r2SCAN gives S in place of Ge at the interface of NiGe(001) on Ge(001) (1.03×10¹⁴ per cm²) (remark: the contact is strongly strained; the reference site may not be converged; an idealized interface; this method failed its lab check) a segregation energy (from the interior of Ge) of -2.15 eV, a segregation energy (from the interior of NiGe) of -0.90 eV and a partition energy (inside NiGe less inside Ge) of -1.26 eV.